- single Mo adatom on a 1-ML pseudomorphic Ir overlayer on Cu(111): transition-state theory on r2SCAN+rVV10 (remark: not checked against measurements; the added element's arrangement is assumed; the prefactor is assumed, and may be tenfold off) rate constant k_hop(25 °C) per path, easiest direction 320000 s⁻¹
- single Rh adatom on 0.25 ML S/Rh(111): transition-state theory on RPBE (remark: not checked against measurements; the added element's arrangement is assumed; the prefactor is assumed, and may be tenfold off) rate constant k_hop(25 °C) per path, easiest direction 6300 s⁻¹, rate constant k_hop(100 °C) per path, easiest direction 510000 s⁻¹, rate constant k_hop(250 °C) per path, easiest direction 8.2e+07 s⁻¹, rate constant k_hop(400 °C) per path, easiest direction 1.5e+09 s⁻¹
- niobium adatom on silver (111): transition-state theory on r2SCAN+rVV10 (remark: this method missed its lab check on barriers; only a scale, as the barrier is under 3 kT) rate constant k_hop(25 °C) per path, easiest direction 6.7e+11 s⁻¹, rate constant k_hop(100 °C) per path, easiest direction 7.7e+11 s⁻¹, rate constant k_hop(250 °C) per path, easiest direction 9.2e+11 s⁻¹, rate constant k_hop(400 °C) per path, easiest direction 1e+12 s⁻¹
- chromium adatom on rhenium (0001): transition-state theory on PBEsol with r2SCAN+rVV10's prefactor (remark: the same calculation in r2SCAN+rVV10 missed its lab check on barriers; functionals disagree on its spin; only a scale, as the barrier is under 3 kT) rate constant k_hop(400 °C) per path, easiest direction 1.2e+11 s⁻¹
- tin adatom on tungsten (211): transition-state theory on RPBE with PBEsol's prefactor (remark: the same calculation in r2SCAN+rVV10 missed its lab check on barriers) rate constant k_hop(25 °C) per path, easiest direction 1.5e+07 s⁻¹, rate constant k_hop(100 °C) per path, easiest direction 1.6e+08 s⁻¹, rate constant k_hop(250 °C) per path, easiest direction 2.3e+09 s⁻¹, rate constant k_hop(400 °C) per path, easiest direction 1e+10 s⁻¹
- tin adatom on zirconium (0001): transition-state theory on r2SCAN+rVV10 with PBEsol's prefactor (remark: this method missed its lab check on barriers; the slab's magnetism may be an artefact) rate constant k_hop(25 °C) per path, easiest direction 1.1e+10 s⁻¹, rate constant k_hop(100 °C) per path, easiest direction 2.9e+10 s⁻¹
- adsorbed Mn monomer on compressively strained Pt(111) (3%, biaxial): transition-state theory on r2SCAN+rVV10 (remark: not checked against measurements; only a scale, as the barrier is under 3 kT) rate constant k_hop(250 °C) per path, easiest direction 1.4e+11 s⁻¹, rate constant k_hop(400 °C) per path, easiest direction 2.7e+11 s⁻¹
- isolated Al adatom on graphene under 3% biaxial tensile strain: transition-state theory on PBEsol with r2SCAN+rVV10's prefactor (remark: the same calculation in r2SCAN+rVV10 missed its lab check on barriers; only a scale, as the barrier is under 3 kT) rate constant k_hop(400 °C) per path, easiest direction 1.7e+11 s⁻¹
- a single Ag adatom on Au(111): transition-state theory on RPBE with r2SCAN+rVV10's prefactor (remark: the same calculation in r2SCAN+rVV10 missed its lab check on barriers; only a scale, as the barrier is under 3 kT) rate constant k_hop(25 °C) per path, easiest direction 8.9e+10 s⁻¹, rate constant k_hop(100 °C) per path, easiest direction 1.6e+11 s⁻¹, rate constant k_hop(250 °C) per path, easiest direction 3.1e+11 s⁻¹, rate constant k_hop(400 °C) per path, easiest direction 4.4e+11 s⁻¹
- isolated W adatom on Ta(110) under 1.5% biaxial tensile strain: transition-state theory on r2SCAN+rVV10 (remark: not checked against measurements) rate constant k_hop(25 °C) per path, easiest direction 0.0078 s⁻¹, rate constant k_hop(100 °C) per path, easiest direction 6.3 s⁻¹, rate constant k_hop(250 °C) per path, easiest direction 13000 s⁻¹, rate constant k_hop(400 °C) per path, easiest direction 890000 s⁻¹